Calculated properties

| formula | symmetry | case | theory | remark | formation energy [eV/atom] | experimental value |
|---|---|---|---|---|---|---|
| orthorhombic Al2NP | #46 | - | r2SCAN+D3(BJ) | - | -0.85 | - |
| monoclinic Re2S7SeV2 | #6 | - | PBE+D3(BJ) | - | -0.71 | - |
| tetragonal Na2NbO6Ta | #123 | - | r2SCAN meta-GGA | doubtful: it includes the strain energy of another functional's geometry | -2.80 | - |
| WSi2C3 | P3m1 | - | DFT (PBEsol) | - | 0.12 | - |
| ThMn12-type Fe11TbTi | #44 | - | DFT (PBE) | - | -0.07 | - |
| orthorhombic Hf2O6Ti | #71 | - | DFT (PBEsol) | doubtful: it includes the strain energy of another functional's geometry | -3.26 | - |
| hexagonal N3Ta2V | #174 | - | PET-OMat-S (machine-learned potential) | - | -1.07 | - |
| MnP-type NiSi | #62 | - | DFT (PBE) | doubtful: it includes the strain energy of another functional's geometry | -0.49 | formation enthalpy = -20.6 kcal/mol (298 K) |
| tetragonal O7Pb3Zr2 | #139 | - | SevenNet-l3i5 (machine-learned potential) | - | -2.13 | - |
| orthorhombic C2Eu7Tl3 | #65 | - | PBE+U | - | 0.01 | - |
| monoclinic NbS5Ta | #8 | - | DFT (PBEsol) | doubtful: it includes the strain energy of another functional's geometry | -0.66 | - |
| hexagonal GeTi10V3 | #194 | - | DFT (PBE) | - | -0.04 | - |
| monoclinic GeNiPdSi | #11 | - | PET-OMat-S (machine-learned potential) | - | -0.42 | - |
| trigonal BN2Sb | #164 | - | SCAN | doubtful: it includes the strain energy of another functional's geometry | 0.40 | - |
| HP-clinoenstatite MgO3Si | - | - | SevenNet-0 (machine-learned potential) | - | -2.83 | MgO3Si (I): formation enthalpy = -1548.9 kJ/mol (298.15 K, HF solution calorimetry) |
| orthorhombic C3NbTaW | #44 | - | PET-OMat-S (machine-learned potential) | - | -0.31 | - |
| Ir2CoNiAl4 | P4/mmm | - | PET-OMat-S (machine-learned potential) | - | -0.77 | - |
| monoclinic Al2GaInN4 | #8 | - | PET-OMat-S (machine-learned potential) | - | -0.78 | - |
| orthorhombic LiRb5S6 | #38 | - | r2SCAN meta-GGA | doubtful: it includes the strain energy of another functional's geometry | -1.03 | - |
| tetragonal O5Rb2Zr2 | #123 | - | DFT (PBE) | doubtful: it includes the strain energy of another functional's geometry | -2.69 | - |
| tetragonal O4SiTi | #113 | - | DFT (PBEsol) | - | -2.90 | - |
| W2S3Te | P-6m2 | P3m1 order with 15% unlike pairs | PBE+D3(BJ) | - | -0.69 | - |
| trigonal AsB3Ga3N5 | #156 | - | PET-OMat-S (machine-learned potential) | doubtful: it includes the strain energy of another functional's geometry | -0.38 | - |
| monoclinic Ge2Pd3PtSn2 | #6 | - | r2SCAN meta-GGA | doubtful: it includes the strain energy of another functional's geometry | -0.48 | - |